compound & symmetry & theory & calculated smallest direct gap [eV] \\
\hline
BaSrHf2O6 & R3m & HSE & 5.233 \\